crystal & case & theory & remark & log10(r$_{net}$ / s⁻¹) per site at 150 °C, competing reactions neglected & log10(r$_{net}$ / s⁻¹) per site at 250 °C, competing reactions neglected & log10(r$_{net}$ / s⁻¹) per site at 350 °C, competing reactions neglected & log10(r$_{net}$ / s⁻¹) per site at 450 °C, competing reactions neglected \\
\hline
amorphous Al2O3 with 7.2 OH per nm² & reaction HCOOH → O2CH* + H* (by O-H scission), 1.11 nm² cell, gas at 10 Pa & transition-state theory on r2SCAN+rVV10 & this method missed its lab check on sticking probabilities; includes a surface proton's move; one patch of a glass that a learned potential made; the product can fall back, so it assumes a further step that takes 1 s; the slab has a lower form; with estimated vibrations & 1.1 & -0.2 & -2.3 & -3.8 \\